compound & symmetry & functional & result \\
\hline
Al4Pt2Ti & R-3m & r²SCAN & abs(m_spin) on Ti (SOC) 0.84 μ_B \\
Ni2CoTeO6 & R3 & r²SCAN+U & abs(m_spin) on Ni (SOC) 1.68 μ_B; abs(m_spin) on Co (SOC) 2.59 μ_B \\
CaIrO6Sc & P-31c & r²SCAN & abs(m_spin) on Ir (SOC) 0.71 μ_B; net spin magnetic moment including spin–orbit interaction 1.82 μB per formula unit \\
TiCrIrGa & F-43m & r²SCAN & abs(m_spin) on Ti (SOC) 0.19 μ_B \\
NpTe & Pm-3m & r²SCAN+rVV10 & abs(m_spin) on Np (SOC) 4.12 μ_B; net spin magnetic moment including spin–orbit interaction 4.81 μB per formula unit \\
PaTe4Tl5 & C2/m & r²SCAN+rVV10 & abs(m_spin) on Pa (SOC) 0.97 μ_B \\
Mn2O6Th & C2/m & r²SCAN+U & abs(m_spin) on Mn (SOC) 2.57 μ_B \\
MnTe4Tl2U & P2/m & r²SCAN+rVV10 & abs(m_spin) on Mn (SOC) 4.48 μ_B; abs(m_spin) on U (SOC) 2.14 μ_B; net spin magnetic moment including spin–orbit interaction 6.92 μB per formula unit \\
Pd2Pt8Rh & C2/m & r²SCAN & abs(m_spin) on Rh (SOC) 0.75 μ_B; abs(m_spin) on Pd (SOC) 0.16 μ_B; abs(m_spin) on Pt (SOC) 0.22 μ_B; net spin magnetic moment including spin–orbit interaction 2.73 μB per formula unit \\
Co2PdPt9 & P4/mmm & r²SCAN & abs(m_spin) on Co (SOC) 2.29 μ_B; abs(m_spin) on Pt (SOC) 0.21 μ_B; net spin magnetic moment including spin–orbit interaction 6.35 μB per formula unit \\
Br6Cl2Fe2Tl & P-3 & r²SCAN+U+rVV10 & abs(m_spin) on Tl (SOC) 0.20 μ_B; abs(m_spin) on Fe (SOC) 3.76 μ_B; abs(m_spin) on Cl (SOC) 0.19 μ_B; net spin magnetic moment including spin–orbit interaction 9.00 μB per formula unit \\
Cl6Fr2Mn & Fm-3m & r²SCAN+U+rVV10 & abs(m_spin) on Mn (SOC) 3.17 μ_B \\
CrGeLiTe3 & P2_1/m & r²SCAN+rVV10 & abs(m_spin) on Cr (SOC) 3.19 μ_B \\
Fe4Ir3Rh & Pmmm & r²SCAN & abs(m_spin) on Fe (SOC) 3.36 μ_B \\
N4Pu2U & Pbam & r²SCAN & abs(m_spin) on U (SOC) 0.44 μ_B; abs(m_spin) on Pu (SOC) 3.91 μ_B; net spin magnetic moment including spin–orbit interaction 9.61 μB per formula unit \\
F6PuRbTl & P-31c & r²SCAN & abs(m_spin) on Pu (SOC) 3.36 μ_B; net spin magnetic moment including spin–orbit interaction 3.86 μB per formula unit \\